Calculated properties

NaSb(SO4)2 (space group C2/m) by r2SCAN => antimony 5s occupation number per atom 1.9, occupied Sb 5s band centre relative to the VBM -6.29 eV, antimony 5p occupation number per atom 1.2, occupied Sb 5p band centre relative to the VBM -6.14 eV, sulfur 3p occupation number per atom 1.2, occupied S 3p band centre relative to the VBM -6.87 eV
NaNiC₂O₆ (space group R-3) by r²SCAN+U => nickel 3d occupation number per atom 8.1, occupied Ni 3d band centre relative to EF -2.87 eV, carbon 2p occupation number per atom 1.3, occupied C 2p band centre relative to EF -6.39 eV, oxygen 2p occupation number per atom 4.8, occupied O 2p band centre relative to EF -3.59 eV
C₅H₄CuN₂O₄ (space group P2₁/c) by r²SCAN+rVV10 => copper 3d occupation number per atom 9.2, occupied Cu 3d band centre relative to the VBM -2.42 eV, carbon 2p occupation number per atom 2.3, occupied C 2p band centre relative to the VBM -6.21 eV, oxygen 2p occupation number per atom 4.7, occupied O 2p band centre relative to the VBM -4.84 eV
Zn₄Fe₅ (space group I4/mmm) by r2SCAN => iron 3d occupation number per atom 6.9, occupied Fe 3d band centre relative to EF -2.61 eV, zinc 3d occupation number per atom 10, occupied Zn 3d band centre relative to EF -7.70 eV
VNb₂TaN (space group P4/mmm) by r2SCAN => nitrogen 2p occupation number per atom 4.0, occupied N 2p band centre relative to EF -5.90 eV
PtCa₃Ge₃ (space group C2/m) by r2SCAN => platinum 5d occupation number per atom 9.1, occupied Pt 5d band centre relative to EF -3.46 eV, germanium 4s occupation number per atom 1.6, occupied Ge 4s band centre relative to EF -8.50 eV, germanium 4p occupation number per atom 3.5, occupied Ge 4p band centre relative to EF -2.48 eV
PdAg5Au4 (space group P4/mmm) by r2SCAN => palladium 4d occupation number per atom 9.5, occupied Pd 4d band centre relative to EF -2.04 eV, silver 4d occupation number per atom 9.9, occupied Ag 4d band centre relative to EF -4.57 eV, gold 5d occupation number per atom 9.8, occupied Au 5d band centre relative to EF -4.34 eV
In₂Ag₂La₂Ba (space group R-3m) by r2SCAN => silver 4d occupation number per atom 9.8, occupied Ag 4d band centre relative to EF -4.71 eV, indium 5s occupation number per atom 1.3, occupied In 5s band centre relative to EF -5.38 eV, indium 5p occupation number per atom 2.6, occupied In 5p band centre relative to EF -1.26 eV
C₄N₂S₂BrCl (space group Pnma) by r²SCAN+rVV10 => carbon 2p occupation number per atom 2.4, occupied C 2p band centre relative to the VBM -6.14 eV, nitrogen 2p occupation number per atom 3.5, occupied N 2p band centre relative to the VBM -4.33 eV, sulfur 3p occupation number per atom 3.6, occupied S 3p band centre relative to the VBM -4.31 eV
Ga₂Zn₃Ag₈ (space group C2/m) by r2SCAN => silver 4d occupation number per atom 9.8, occupied Ag 4d band centre relative to EF -5.01 eV, zinc 3d occupation number per atom 10, occupied Zn 3d band centre relative to EF -7.70 eV, gallium 4s occupation number per atom 1.5, occupied Ga 4s band centre relative to EF -6.78 eV
Sr₆Sb₂ON (space group Fm-3m) by r²SCAN+rVV10 => nitrogen 2p occupation number per atom 4.9, occupied N 2p band centre relative to EF -2.94 eV
InIrDy (space group P-62m) by r2SCAN => dysprosium 5d occupation number per atom 2.1, occupied Dy 5d band centre relative to EF -2.67 eV, iridium 5d occupation number per atom 8.2, occupied Ir 5d band centre relative to EF -2.37 eV, indium 5s occupation number per atom 1.1, occupied In 5s band centre relative to EF -6.15 eV
Y4In5 (space group P63/mcm) by r2SCAN => yttrium 4d occupation number per atom 2.1, occupied Y 4d band centre relative to EF -1.83 eV, indium 5s occupation number per atom 1.2, occupied In 5s band centre relative to EF -5.55 eV, indium 5p occupation number per atom 2.1, occupied In 5p band centre relative to EF -2.22 eV
In₄I₄Br (space group C2/m) by r²SCAN+rVV10 => indium 5s occupation number per atom 1.8, occupied In 5s band centre relative to EF -3.36 eV, indium 5p occupation number per atom 1.1, iodine 5p occupation number per atom 5.2, occupied I 5p band centre relative to EF -2.74 eV, bromine 4p occupation number per atom 5.3
YSrSe₂F (space group P4/nmm) by r2SCAN => yttrium 4d occupation number per atom 1.6, occupied Y 4d band centre relative to the VBM -2.46 eV, selenium 4p occupation number per atom 4.9, occupied Se 4p band centre relative to the VBM -1.85 eV, fluorine 2p occupation number per atom 5.8, occupied F 2p band centre relative to the VBM -4.24 eV
Hf2Ni3Ga5 (space group Cmc21) by r2SCAN => gallium 4p occupation number per atom 2.3, occupied Ga 4p band centre relative to EF -3.71 eV
VNbCu₆Se₈ (space group P-42m) by r2SCAN => copper 3d occupation number per atom 9.7, occupied Cu 3d band centre relative to the VBM -2.39 eV, niobium 4d occupation number per atom 4.2, occupied Nb 4d band centre relative to the VBM -3.27 eV, vanadium 3d occupation number per atom 3.9, occupied V 3d band centre relative to the VBM -2.48 eV
MnYbF₅ (space group C2/c) by r²SCAN+U => fluorine 2p occupation number per atom 5.6, occupied F 2p band centre relative to the VBM -4.81 eV
MgCoP₂O₇ (magnesium cobalt diphosphate) (space group P-1) by r²SCAN+U => cobalt 3d occupation number per atom 7.2, occupied Co 3d band centre relative to the VBM -2.37 eV, phosphorus 3p occupation number per atom 1.1, occupied P 3p band centre relative to the VBM -5.93 eV, oxygen 2p occupation number per atom 5.1, occupied O 2p band centre relative to the VBM -3.57 eV
Cr₂CuO₅ (space group C2/c) by r²SCAN+U => copper 3d occupation number per atom 9.2, occupied Cu 3d band centre relative to the VBM -3.62 eV, chromium 3d occupation number per atom 3.9, occupied Cr 3d band centre relative to the VBM -3.37 eV, oxygen 2p occupation number per atom 4.9, occupied O 2p band centre relative to the VBM -3.72 eV
K7O2Cl3 (space group I4/mmm) by r²SCAN+rVV10 => potassium 3p occupation number per atom 6.0, occupied K 3p band centre relative to the VBM -14.12 eV, oxygen 2p occupation number per atom 5.4, occupied O 2p band centre relative to the VBM -0.56 eV, chlorine 3p occupation number per atom 5.8, occupied Cl 3p band centre relative to the VBM -4.34 eV
Co₃NiCa₄Si₈O₂₄ (space group P1) by r²SCAN+U => oxygen 2p occupation number per atom 5.2, occupied O 2p band centre relative to the VBM -3.88 eV
Fe5PdPt6 (space group Cmmm) by r2SCAN => iron 3d occupation number per atom 6.5, occupied Fe 3d band centre relative to EF -3.60 eV, palladium 4d occupation number per atom 9.3, occupied Pd 4d band centre relative to EF -3.31 eV, platinum 5d occupation number per atom 9.0, occupied Pt 5d band centre relative to EF -3.73 eV
CuCoSb (space group P4/nmm) by r2SCAN => cobalt 3d occupation number per atom 7.9, occupied Co 3d band centre relative to EF -2.25 eV, copper 3d occupation number per atom 9.7, occupied Cu 3d band centre relative to EF -3.14 eV, antimony 5s occupation number per atom 1.7, occupied Sb 5s band centre relative to EF -9.86 eV
Y4GaAl (space group C2/c) by r2SCAN => yttrium 4d occupation number per atom 2.0, occupied Y 4d band centre relative to EF -1.25 eV, gallium 4s occupation number per atom 1.1, occupied Ga 4s band centre relative to EF -6.21 eV, gallium 4p occupation number per atom 2.5, occupied Ga 4p band centre relative to EF -1.66 eV
GeSi64 (space group P-43m) by r2SCAN => germanium 4s occupation number per atom 1.6, occupied Ge 4s band centre relative to EF -8.44 eV, germanium 4p occupation number per atom 2.2, occupied Ge 4p band centre relative to EF -7.43 eV, silicon 3p occupation number per atom 2.8, occupied Si 3p band centre relative to EF -4.70 eV
ZnPd₃La₃ (space group Cmcm) by r2SCAN => zinc 3d occupation number per atom 10, occupied Zn 3d band centre relative to EF -7.31 eV
AuPt₃Sr₂Sb₄ (space group P-4m2) by r2SCAN => antimony 5p occupation number per atom 3.7, occupied Sb 5p band centre relative to EF -3.76 eV
InAuTl₂Br₆ (space group P1) by r²SCAN+rVV10 => thallium 6s occupation number per atom 2.0, occupied Tl 6s band centre relative to the VBM -3.66 eV, thallium 6p occupation number per atom 0.8, gold 5d occupation number per atom 9.6, occupied Au 5d band centre relative to the VBM -2.55 eV, indium 5s occupation number per atom 0.9
C₂₄H₂₄N₂O₁₂ (space group P-1) by r²SCAN+rVV10 => carbon 2p occupation number per atom 2.5, occupied C 2p band centre relative to the VBM -5.70 eV, hydrogen 1s occupation number per atom 0.5, occupied H 1s band centre relative to the VBM -7.31 eV, oxygen 2p occupation number per atom 4.8, occupied O 2p band centre relative to the VBM -4.66 eV
BiAuK₄ (space group C2/c) by r2SCAN => potassium 3p occupation number per atom 6.0, occupied K 3p band centre relative to the VBM -15.02 eV, gold 5d occupation number per atom 9.9, occupied Au 5d band centre relative to the VBM -3.51 eV, bismuth 6s occupation number per atom 1.8, occupied Bi 6s band centre relative to the VBM -9.13 eV
ReNbSi (space group P-62m) by r2SCAN => niobium 4d occupation number per atom 4.3, occupied Nb 4d band centre relative to EF -3.51 eV, rhenium 5d occupation number per atom 6.1, occupied Re 5d band centre relative to EF -3.51 eV, silicon 3p occupation number per atom 2.8, occupied Si 3p band centre relative to EF -4.86 eV